r²SCAN run on orthorhombic Ta2Ge (tantalum germanide) in No. 62, (1 0 0) face, terminated by a half layer of Ge over Ta finished: isotropic surface stress f (tensile positive) = 4.4 N/m
r²SCAN run on VNiSi in Pnma, (001) surface, ending in V over Si finished: isotropic surface stress f (tensile positive) = 2.1 N/m
r²SCAN run on tetragonal Ba6Fe8S15 (barium iron sulfide) in No. 87, (1 0 1) face, terminated by a half layer of S over Fe finished: isotropic surface stress f (tensile positive) = 0.3 N/m
r²SCAN run on tetragonal Nb-Pd-Zn compound NbPd3Zn2(0 0 1) surface in No. 123, terminated by a half layer of Pd over Zn, Pd and Nb finished: isotropic surface stress f (tensile positive) = 0.7 N/m